Rh1 Ru3 in Pmmn, #59 by r²SCAN => first-neighbor distance r(Ru–Ru) 2.64 angstrom, shortest Ru–Rh distance 2.65 angstrom
Sc1 Y5 in P-62m, #189 by r²SCAN => first-neighbor distance r(Y–Y) 3.48 angstrom, shortest Y–Sc distance 3.52 angstrom
NaSr2YSe4 in P2/m by r²SCAN+rVV10 => shortest Y–Se distance 2.86 angstrom, shortest Na–Se distance 2.96 angstrom, shortest Sr–Se distance 3.04 angstrom
Ag2 Mn2 Ni1 S6 in C2/m, #12 by r²SCAN => shortest Mn–S distance 2.30 angstrom, shortest Ag–S distance 2.37 angstrom, shortest Ni–S distance 2.37 angstrom